Simulation summary

Q: What does DFT-PBEsol give for Co substituting for Al at the (101)[010] symmetric tilt grain boundary in θ-CuAl2 (one solute atom per 0.92 nm²) (remark: not checked against measurements; a lower structure of the clean boundary exists)?
A: The segregation energy at the most stable site, relative to a substitutional site in bulk CuAl2 (negative = favorable segregation) is -1.00 eV.

Q: What does DFT-r2SCAN give for Al substituting for Cu at the metastable form of the coincidence interface of Al-terminated θ-CuAl2(001) with N-terminated WC-type TaN(0001) (substituting on the most compressed Cu site, one antisite atom per 1.08 nm², matched at 3:15 surface cells, rotated by 15°, TaN strained by 0.1% and -3.7%) (remark: not checked against measurements; an idealized interface, with no sites tried inside the TaN; the clean interface may be only metastable; a lower structure may exist)?
A: The E_seg vs. substitutional solute in bulk CuAl2 (E_seg < 0: segregation favored) is -0.09 eV.